First-principles data

Task: estimate the r2SCAN+rVV10 result for Y2SnAs (Cmcm).
Answer: plasma frequency 2.75 eV, rms Fermi velocity 4.59 ×10⁵ m/s, resistivity times mean free path 33.5 ×10⁻¹⁶ Ω m², lowest plasma frequency 2.07 eV, highest plasma frequency 3.67 eV and resistivity times mean free path along best axis 18.5 ×10⁻¹⁶ Ω m²

Q: What does r2SCAN give for PrB<sub>4</sub> (praseodymium tetraboride) (P4/mbm)?
A: The states at the Fermi level per eV per atom of its element (Pr 5d) is 0.21 and the states at the Fermi level per eV per atom of its element (B 2p) is 0.054.

Task: estimate the r2SCAN+U result for FMn<sub>2</sub>O<sub>3</sub> (C2).
Answer: states at the Fermi level 0.081 per eV per atom

Task: estimate the r2SCAN+rVV10 result for Bi<sub>2</sub>Y (I4/mcm).
Answer: interband ε2 (3 eV) 16 and interband ε2 (5 eV) 8.4

Task: estimate the r2SCAN+rVV10 result for ClCuGa<sub>2</sub>Se<sub>3</sub> (Cm).
Answer: hole mass (along b) 0.32 m_e, hole mass (at 2° from c) 1.7 m_e and hole mass (at 2° from the normal to the bc plane) 34 m_e

Q: What does r2SCAN+U give for Cl<sub>6</sub>NpPbTl (P-31c)?
A: The formation energy is -1.77 eV/atom.

Task: estimate the r2SCAN result for CuFe<sub>2</sub>Pd<sub>6</sub> (Fmmm).
Answer: elastic constant (C44) 89.2 GPa, elastic constant (C55) 64.0 GPa and elastic constant (C66) 89.4 GPa

Q: What does r2SCAN give for Pt7GaGe2Bi2 (I4/mmm)?
A: The resistivity times mean free path along worst axis is 30.1 ×10⁻¹⁶ Ω m².